DFT results

Calculations on BaGe(AsO$_4$)$_2$ (space group No. 12) with DFT-HSE06 yield a magnetic moment of 0.00 μB per atom. Calculations on polonium dioxide (space group No. 61) with DFT-HSE06 yield a magnetic moment of 0.00 μB per atom.